Computed values

When AlMe2(OiPr) adsorbed on bare anatase TiO2(101) (molecularly adsorbed at 0.86 per nm²) is calculated with HSE06-D3//r2SCAN+rVV10 (remark: not checked against measurements; counts from the monomer, though the vapour can be largely dimers), the adsorption energy E_ads (negative = exothermic) is -2.74 eV.
When bis(bis(trimethylsilyl)amido)germanium adsorbed on α-cristobalite SiO2(101) with 4.9 single silanols per nm² (molecularly adsorbed at 0.61 per nm²) is calculated with r2SCAN+rVV10 (remark: this method missed its lab check), the adsorption energy E_ads (negative = exothermic) is -0.93 eV.